Simulation summary

With HSE03, we obtain for a (100)-oriented slab of PdAgF₄ (approximately 11 Å in thickness, {110}-oriented in the parent tetragonal frame, bromine in place of the outermost fluorine) a calculated energy band gap of 0.00 eV.
With r2SCAN, we obtain for a (010) film of MgCdZnTe3 (about 9 Å thick (on the ordered crystal's own axes)) a calculated energy band gap of 2.47 eV.
Calculations on MoReS₃Te (Pmn2₁, No. 31) with HSE06+D3(BJ) yield a calculated energy band gap of 0.00 eV.
Calculations on the Cr₃Mn₄ (101) surface (I4/mmm, No. 139) (film thickness 8.2 Å) with HSEsol yield a calculated energy band gap of 0.00 eV.
Calculations on the (111) surface of Fe3As (Pm-3m) (8.3 Å film) with HSE06 yield a calculated energy band gap of 0.00 eV.
With r2SCAN+rVV10, we obtain for the Co₈Pt₃ (100) surface (C2/m, No. 12) (film thickness 3.9 Å) a calculated energy band gap of 0.00 eV.
Calculations on Zr₂Pt₂GaBi (I4̄2d, No. 122) with HSEsol+SOC yield a calculated energy band gap of 1.11 eV.
Calculations on a (001)-oriented slab of IrSbAs (thickness: approx. 9 Å, indexing: ordered cell, substitution: Bi for outermost As) with HSE12 yield a calculated energy band gap of 0.00 eV.
Calculations on CaAuBi (F-43m) with HSE12s yield a calculated energy band gap of 0.00 eV.
Calculations on a two-dimensional structure of TeS₂ (tellurium disulfide) (C2, No. 5) (1-layer-thick film) with sX-LDA yield a calculated energy band gap of 2.21 eV.
Calculations on LiYPo₂ (R3̄m, No. 166) with rev-vdW-DF2 yield a calculated energy band gap of 0.78 eV.
Calculations on In2BiSbO8 (Immm) with r2SCAN (remark: doubtful) yield a calculated energy band gap of 0.22 eV.
Calculations on the IrRhIn₂ (110) surface (Fm3̄m, No. 225) (film thickness 6.8 Å) with r2SCAN yield a calculated energy band gap of 0.00 eV.
Calculations on the NiPt (001) surface (I4₁/amd, No. 141) (film thickness 5.7 Å) with HSE06 yield a calculated energy band gap of 0.00 eV. As measured, bulk Pt0.5Ni0.5 (alloy, disordered fcc, Fm-3m) has a band gap of 0 eV (a metal, no gap).
Calculations on Si3Ge2Sn (Cm) with sX-LDA yield a calculated energy band gap of 0.39 eV.
Calculations on the (100) surface of Ti2Ta2Zn (Fmmm) (6.9 Å film) with HSE06 yield a calculated energy band gap of 0.00 eV.